According to PBEsol, monoclinic InGaO3 [C2/m] (-1.5% uniaxial strain along [010], other dimensions held) has an energy relative to the unstrained cell of 2.510 meV/atom and a uniaxial stress, positive in tension of -4.387 GPa. At the MACE-MPA-0 (machine-learned potential) level, B20 ruthenium monosilicide (+0.75% isotropic strain within the (110) plane) shows an energy relative to the unstrained cell of 1.857 meV/atom and a mean in-plane stress, positive in tension of 2.940 GPa. At the PET-OMat-S (machine-learned potential) level, MnCo₂Fe₃ [P4/mmm] (-3% isotropic strain within the (001) plane) shows an energy relative to the unstrained cell of 16.47 meV/atom and a mean in-plane stress, positive in tension of -7.496 GPa. According to CHGNet 0.3.0 (machine-learned potential), SnGe₇ [Cm] (-1% isotropic strain within the (001) plane) has an energy relative to the unstrained cell of 0.347 meV/atom and a mean in-plane stress, positive in tension of -0.213 GPa. According to PET-OMat-S (machine-learned potential), rhombohedral Sb [R-3m] (+1.2% biaxial strain in the (0001) plane) has an energy relative to the unstrained cell of 2.453 meV/atom and a mean in-plane stress, positive in tension of 1.018 GPa. At the PBE level, BaCaTi2O6 [P4mm] (+2% uniaxial strain along [110], other dimensions held) shows an energy relative to the unstrained cell of 4.111 meV/atom and a uniaxial stress, positive in tension of 5.316 GPa. At the r2SCAN level, ZrHf₃Ba₄S₁₂ [P1̄] (-2% uniaxial deformation along [001]) shows an energy relative to the unstrained cell of 3.924 meV/atom and a uniaxial stress, positive in tension of -2.551 GPa. According to SevenNet-l3i5 (machine-learned potential), Zn₆K₂O₇ [P4₂/mnm] (+1.5% isotropic strain within the (100) plane) has an energy relative to the unstrained cell of 0.418 meV/atom and a mean in-plane stress, positive in tension of 1.613 GPa. According to PBE, Ga2CS [P3m1] (+2% biaxial strain in the (0001) plane) has an energy relative to the unstrained cell of 9.465 meV/atom and a mean in-plane stress, positive in tension of 4.529 GPa. At the LDA level, alane (AlH₃) [R3̄c] (-2% uniaxial deformation along [0001]) shows an energy relative to the unstrained cell of 1.139 meV/atom and a uniaxial stress, positive in tension of -2.288 GPa. At the rigid-ion Morse (force field) level, Ruddlesden-Popper Sr2SnO4 [I4/mmm] (+1.5% biaxial strain in the (001) plane, other dimensions held) shows an energy relative to the unstrained cell of 5.398 meV/atom and a mean in-plane stress, positive in tension of 3.670 GPa. At the MACE-MPA-0 (machine-learned potential) level, AlGa₂PAs₂ [C2] (+2.25% isotropic strain within the (001) plane) shows an energy relative to the unstrained cell of 7.428 meV/atom and a mean in-plane stress, positive in tension of 2.236 GPa. At the LDA level, CrO3 [Ama2] (-0.75% uniaxial strain along [001]) shows an energy relative to the unstrained cell of 0.061 meV/atom and a uniaxial stress, positive in tension of -0.125 GPa. According to MACE-MPA-0 (machine-learned potential), MnTaB₄ [R3m] (-2% isotropic strain within the (0001) plane) has an energy relative to the unstrained cell of 13.04 meV/atom and a mean in-plane stress, positive in tension of -12.28 GPa. According to MACE-MPA-0 (machine-learned potential), RuBiO₃ [R3c] (+0.5% isotropic strain within the (0001) plane) has an energy relative to the unstrained cell of 0.437 meV/atom and a mean in-plane stress, positive in tension of 1.116 GPa. At the LDA level, Tl₂TeCl₆ [Fm3̄m] (-2% uniaxial deformation along [001]) shows an energy relative to the unstrained cell of 0.794 meV/atom and a uniaxial stress, positive in tension of -0.440 GPa. At the rigid-ion Morse (force field) level, GeSi₃O₈ [C2] (+2% isotropic strain within the (001) plane) shows an energy relative to the unstrained cell of 1.175 meV/atom and a mean in-plane stress, positive in tension of 0.548 GPa. At the PBE+D3(BJ) level, ZnCdSe₂ [R3m] (biaxially strained by +2% in the (0001) plane, cell otherwise fixed) shows an energy relative to the unstrained cell of 7.200 meV/atom and a mean in-plane stress, positive in tension of 2.294 GPa. At the PET-OMat-S (machine-learned potential) level, Pb2BiTaO6 [Amm2] (-1.5% biaxial strain in the (001) plane) shows an energy relative to the unstrained cell of 2.631 meV/atom and a mean in-plane stress, positive in tension of -1.601 GPa. According to GFN1-xTB (tight binding), SiGe [Imm2] (-1% isotropic strain within the (001) plane) has an energy relative to the unstrained cell of 2.260 meV/atom and a mean in-plane stress, positive in tension of -1.583 GPa. According to r2SCAN, PZT 50/50 (Pb₂ZrTiO₆) [Pmm2] (+0.5% isotropic strain within the (010) plane) has an energy relative to the unstrained cell of 0.216 meV/atom and a mean in-plane stress, positive in tension of 0.950 GPa. According to MACE-MPA-0 (machine-learned potential), α-tungsten disilicide (ε = -3% along [100], all other strain components zero) has an energy relative to the unstrained cell of 20.75 meV/atom and a uniaxial stress, positive in tension of -16.46 GPa. According to MACE-MPA-0 (machine-learned potential), D8m pentamolybdenum trisilicide (+0.5% isotropic strain within the (001) plane) has an energy relative to the unstrained cell of 1.223 meV/atom and a mean in-plane stress, positive in tension of 2.708 GPa. At the PET-OMAD-S (machine-learned potential) level, Zn₄CdS₅ [R3m] (-2.4% isotropic strain within the (0001) plane) shows an energy relative to the unstrained cell of 10.27 meV/atom and a mean in-plane stress, positive in tension of -3.467 GPa. According to PET-OMat-S (machine-learned potential), SnInNi₂ [Fm3̄m] (-1% isotropic strain within the (001) plane) has an energy relative to the unstrained cell of 0.841 meV/atom and a mean in-plane stress, positive in tension of -0.865 GPa. According to PBE, GaCu₂ScO₄ [P3̄m1] (-1.5% isotropic strain within the (0001) plane) has an energy relative to the unstrained cell of 4.041 meV/atom and a mean in-plane stress, positive in tension of -3.654 GPa. At the PBEsol level, Ge₇Si₅ [Cm] (under +4.5% shear between [001] and [010]) shows an energy relative to the unstrained cell of 6.755 meV/atom and a shear stress of 2.213 GPa. According to PET-OMAD-S (machine-learned potential), gamma-germanium(IV) nitride (+3% uniaxial deformation along [001]) has an energy relative to the unstrained cell of 7.483 meV/atom and a uniaxial stress, positive in tension of 8.050 GPa. At the SevenNet-l3i5 (machine-learned potential) level, GaIn₂AlAs₄ [P4̄2m] (+1.6% uniaxial deformation along [001]) shows an energy relative to the unstrained cell of 1.141 meV/atom and a uniaxial stress, positive in tension of 0.879 GPa. According to vdW-DF-cx, C [Fd-3m] (-3% uniaxial strain along [001]) has an energy relative to the unstrained cell of 16.42 meV/atom and a uniaxial stress, positive in tension of -30.69 GPa. At the SevenNet-l3i5 (machine-learned potential) level, Al₃Ga₂As₃Sb₂ [R3m] (+2% isotropic strain within the (112̄0) plane) shows an energy relative to the unstrained cell of 6.387 meV/atom and a mean in-plane stress, positive in tension of 1.914 GPa. At the PBE+D3(BJ) level, antimony triselenide (Sb₂Se₃) [Pnma] (ε = +3% along [010], all other strain components zero) shows an energy relative to the unstrained cell of 5.519 meV/atom and a uniaxial stress, positive in tension of 2.222 GPa.